Computed values

HSE06 predicts that the (010) face of ordered Sc₀.₇₅Ga₀.₂₅N [#12] (4.7 Å film) has a surface energy of 2.93 J/m2. HSE06 predicts that a neutral copper-on-indium antisite defect (CuIn) in Cu₄InSb [#216] (24-atom cell, from the pure elements) (remark: doubtful: it includes the strain energy of another functional's geometry) has a formation energy of -0.30 eV.